Simulation summary

r2SCAN, from the optical spectrum gives Sr₄Cu₄Cd (space group P3̄m1, No. 164) a plasma energy of the free electrons of 3.79 eV. r2SCAN+rVV10, from the optical spectrum predicts that RbYI3 (space group P63/m) has a plasma energy of the free electrons of 2.01 eV.